First-principles data

formula, space group, case, method, remark, result, expt.
SnGeSe3, P-31m, -, TASK, -, reflectivity at 589 nm 30.42 %; n at 589 nm 3.275; extinction coefficient k at 589 nm 0.741; n at 193 nm 1.934; extinction coefficient k at 193 nm 2.361, -
Pt4Co5, I4/mmm, -, r²SCAN, -, reflectivity at 589 nm 68.55 %; n at 589 nm 2.657; n at 193 nm 1.287; extinction coefficient k at 193 nm 1.635, -
Sn2Os3Nb2, R3m, -2% uniaxial strain along [0001], GGA-PBEsol, -, reflectivity at 589 nm 56.02 %; n at 589 nm 5.662; extinction coefficient k at 589 nm 2.667; n at 193 nm 1.492; extinction coefficient k at 193 nm 2.478, -
Co8WMoTa2, P-4m2, -, r²SCAN, doubtful: two programs disagree under PBEsol, reflectivity at 589 nm 62.58 %; extinction coefficient k at 589 nm 3.845; extinction coefficient k at 193 nm 2.506, -
IrTa, Pm-3m, -, r²SCAN, -, reflectivity at 589 nm 63.00 %; n at 589 nm 0.946; extinction coefficient k at 589 nm 2.538; n at 193 nm 2.021; extinction coefficient k at 193 nm 3.125, -
AlB2N2Sb, P3m1, on the lattice of AlB2N2As, r²SCAN, -, reflectivity at 589 nm 15.99 %; n at 589 nm 1.657; extinction coefficient k at 589 nm 0.911; n at 193 nm 2.556; extinction coefficient k at 193 nm 1.254, -
NbSn2S3Se3, R3, at 6 GPa, rev-vdW-DF2, -, reflectivity at 589 nm 38.36 %; n at 589 nm 3.233; extinction coefficient k at 589 nm 1.750; n at 193 nm 1.536; extinction coefficient k at 193 nm 2.428, -
4H-Ge, -, +1.5% shear strain between [11-20] and [1-100], HSE06, "doubtful: the k-mesh, or the interpolation on it, may be too coarse", reflectivity at 589 nm 43.65 %; n at 589 nm 4.818, "unstrained Ge (diamond, Fd-3m): refractive index = 4 (298 K)"